First-principles data

crystal  symmetry  system  theory  result
HgSe0.5Te0.5  P3221  random alloy  HSE06 hybrid DFT  gaps to the conduction edge at other points (M) 1.34 eV
SrMo$_{0.9}$W$_{0.1}$O$_{4}$  I4$_{1}$/a  substitutionally disordered alloy  HSE06 hybrid DFT  gaps to the conduction edge at other points (near k = (0.36, 0.54, 0)) 5.56 eV
Ca$_{4}$BiPO  I4/mmm  substitutionally disordered alloy  HSE06 hybrid DFT  gaps to the conduction edge at other points (near k = (0, 0, 0.48)) 1.80 eV
Cu2MgSiSe1.5S2.5  Pmn21  random alloy  HSE06 hybrid DFT  gaps to the conduction edge at other points (near k = (0, 0, 0.39)) 2.95 eV
Zn$_{0.75}$Mg$_{0.25}$WO$_{4}$  P2/c  substitutionally disordered alloy  HSE06 hybrid DFT  gaps to the conduction edge at other points (near k = (0.26, 0.36, −0.25)) 4.79 eV; gaps to the conduction edge at other points (Γ) 4.93 eV
In0.631Al0.369P  F-43m  random alloy  HSE06 hybrid DFT  gaps to the conduction edge at other points (X) 2.31 eV
Ca$_{0.917}$Sr$_{0.083}$Ta$_{2}$O$_{6}$  Pnma  substitutionally disordered alloy  HSE06 hybrid DFT  gaps to the conduction edge at other points (near k = (0, 0.25, 0)) 5.35 eV
In0.1Sc0.9TaO4  P2/c  random alloy  HSE06 hybrid DFT  gaps to the conduction edge at other points (near k = (0.13, 0, 0.45)) 5.86 eV; gaps to the conduction edge at other points (near k = (0.12, 0, −0.36)) 5.87 eV; gaps to the conduction edge at other points (near k = (0.36, 0, 0.39)) 5.89 eV; gaps to the conduction edge at other points (near k = (0.05, 0.5, −0.34)) 5.93 eV; gaps to the conduction edge at other points (near k = (0.33, 0, −0.26)) 6.13 eV; gaps to the conduction edge at other points (zone-boundary point k = (0, 0.5, 0)) 6.14 eV
Hf$_{0.1}$Zr$_{0.9}$O$_{2}$  P2$_{1}$/c  substitutionally disordered alloy  HSE06 hybrid DFT  gaps to the conduction edge at other points (near k = (0.45, 0, 0.14)) 5.24 eV
Mo$_{0.619}$W$_{0.381}$S$_{2}$  P6$_{3}$/mmc  substitutionally disordered alloy  HSE06 hybrid DFT  gaps to the conduction edge at other points (near k = (0.17, 0.17, 0)) 1.52 eV
GeTe$_{0.062}$Se$_{0.938}$  Pnma  substitutionally disordered alloy  HSE06 hybrid DFT  gaps to the conduction edge at other points (near k = (0, 0.38, 0)) 1.41 eV; gaps to the conduction edge at other points (near k = (0, 0.31, 0.23)) 1.49 eV; gaps to the conduction edge at other points (zone-boundary point k = (0, 0.5, 0)) 1.62 eV; gaps to the conduction edge at other points (near k = (0, 0, 0.32)) 1.75 eV; gaps to the conduction edge at other points (near k = (0, 0, 0.47)) 1.76 eV
Ag1.875Cu1.125PS4  Pmn21  random alloy  HSE06 hybrid DFT  gaps to the conduction edge at other points (near k = (0, 0, 0.4)) 2.55 eV